Calculated properties

| formula | system | functional | remark | result |
|---|---|---|---|---|
| α-cristobalite SiO2(101) at a hydroxyl coverage of 4.9 nm⁻² (one OH per silanol Si) | reaction La-O-H* + SiH3(NiPr2) → La-O-SiH3* + HNiPr2 (next cycle's ligand exchange; following O-H* + LaCp3 → O-La(C5H5)2* + CpH and then O-La(C5H5)2* + H2O → O-La(C5H5)(OH)* + CpH and then O-La(C5H5)(OH)* + H2O → O-La(OH)2* + CpH; the grafted La is bonded to two O and two OH of the surface), periodic cell with a 1.63 nm² cross section | r2SCAN+rVV10 | the reference surface relaxed to a lower form; the starting fragment isn't quite the equation's | highest occupied level of the slab relative to the vacuum level before the reaction -7.19 eV; lowest unoccupied energy level of the starting slab with respect to vacuum -1.41 eV; ε_HOMO of the product slab relative to the vacuum level after removal of any volatile product -7.40 eV; slab LUMO energy relative to vacuum after the reaction step (any gaseous product removed) -1.62 eV |
| amorphous Si3N4 with 4.3 NH2 and 4.3 NH per nm² | etch step (*N)2(*NH)SiF + HF(g) + H2O(g) → (*N)2SiF2 + *NH2 + H2O(g) (HF breaking the Si-N back bond (to *NH), with H2O as the proton's relay), at the Si that starts bonded to F at 1.61, N at 1.70, N at 1.78 and N at 1.82 Å, whose 1.70 Å bond breaks, 1.16 nm² cell | r2SCAN+rVV10 | one patch of a glass that a learned potential made; one site of one small amorphous model; the surface is metastable, as it has a lower form | highest occupied level of the slab relative to the vacuum level before reaction -4.74 eV; pre-reaction lowest unoccupied energy level of the slab with respect to vacuum -0.89 eV |